Computed values

compound	space group	theory	computed E_g^dir − E_g (DD-RSH-CAM) [eV]
LiZn2AlS4	I-4	DD-RSH-CAM with spin-orbit coupling	0.00
wurtz-stannite AgCd2GaS4	-	DD-RSH-CAM with spin-orbit coupling	0.00
MgCdS2	F-43m	DD-RSH-CAM with spin-orbit coupling	0.00
orthorhombic indium monosulfide	Pnnm	DD-RSH-CAM with spin-orbit coupling	0.59